Calculated properties

Q: What does one-shot HSE06 on r2SCAN+rVV10 orbitals and geometries give for a free-standing (100) film of 6 cation layers cut from polar orthorhombic (Pca21) HfO2 (polar axis c, 1×2 cell, bare, doped with 2 Dy for Hf and 1 O vacancy per 51 Å² cell, dopants in the second cation layer) (remark: the same calculation in r2SCAN+rVV10 missed its lab check; the doped film is only metastable with the dopants in the middle; includes a rearrangement of a face with the dopants in the middle)?
A: The ΔE_seg(Dy) relative to the middle of the film, < 0 if favorable is -0.169 eV per Dy.

Task: estimate the r2SCAN ΔSCF on r2SCAN+rVV10 geometries result for a surface Hf atom (bonded to 6 O, and to F of the adsorbate; 1.2 Å below the adsorbate-free surface's top heavy atom) beside intact adsorbed hexafluorobutadiene on clean monoclinic HfO2(-111) slab (0.76 nm⁻² coverage) (remark: its lab check passed, but had no case like this; its calibration, in a metal, may not carry over; at best metastable, as a reacted form is lower; less sure for a transition metal in a compound).
Answer: Hf 4f7/2 BE (vs. E_vac of the adsorbate-free surface, one-point calibration to experiment) 21.88 eV

Task: estimate the hybrid DFT (HSE06) result for the Y_Al-Si_Al complex in alpha-Al2O3 (most favourable atomic arrangement for each defect charge) (remark: not checked against measurements).
Answer: (1+/1−) charge transition level above the VBM 6.68 eV, ∂(ε(+1/-1) − E_VBM)/∂P 43 meV/GPa and d[EC − ε(+1/-1)]/dP 8 meV/GPa

Q: What does G0W0@ωB97X-D3(BJ)//ωB97X-D3(BJ) give for gaseous ZnFBr (name: bromofluorozinc)?
A: The ionization energy of occupied level 1, counted from the highest, degenerate levels grouped is 11.4 eV.

Task: estimate the DD-r2SCAN result for the Zn_In-Zn_In complex in bixbyite In2O3 [Ia-3] (most favourable atomic arrangement for each defect charge) (remark: the pair may not be bound; its two charges lie on unlike sites or axes; not checked against measurements).
Answer: (0/2−) charge transition level above the VBM 2.10 eV, ∂(ε(0/-2) − E_VBM)/∂P 3 meV/GPa and d[EC − ε(0/-2)]/dP 33 meV/GPa

Q: What does BEEF-vdW on rev-vdW-DF2 geometries give for an ordered monolayer of the silanetriol C10H7F17O3Si (O-H* + R-Si(OH)3 → O-Si(OH)2R* + H2O, R = 1H,1H,2H,2H-perfluorodecyl) on Si(111), with one OH on each top Si atom (remark: this kind of calculation missed its lab check; the silanes aren't cross-linked)?
A: The most favourable monolayer density in terms of energy per molecule (of 2.23, 2.61 and 3.13) is 2.23 molecules/nm².

Q: What does DFT (PBEsol) give for the band of the antisymmetric C-H stretch of CH2 bonded to C and N (the lower in wavenumber of 2 such; one mode per cell) at the reacting site before the step O-H* + (O)2Hf(NEtMe)2* → (O)3Hf(NEtMe)* + HNEtMe (earlier: Hf(NEtMe)4 binds at O-H and loses NEtMe as HNEtMe, then the grafted group loses NEtMe as HNEtMe to another O-H) on amorphous SiO2 surface with 4.1 OH groups per nm² (1.5 nm² supercell) (remark: one small patch, and a learned potential made the glass)?
A: The mean length of the bonds involved in the stretch is 1.113 Å.

Q: What does RPBE//rev-vdW-DF2 give for the reaction Ir(chd)* → Ir* + chd* on Ir(211) (chd: 1,3-cyclohexadiene) (remark: the barrier may be too low, as DFT didn't follow the whole path; the barrier may be far too high, as the path may not begin at the reactant's lowest pose; the saddle is mainly another motion than the bond's breaking)?
A: The ETS − EIS, with the adsorbed reactant as initial state is 0.96 eV.